When the (10-11) surface of MnPt2Al4 [R-3m] (10.8 Å film) is calculated with DFT (r2SCAN) (remark: doubtful), the vacuum work function is 4.6 eV.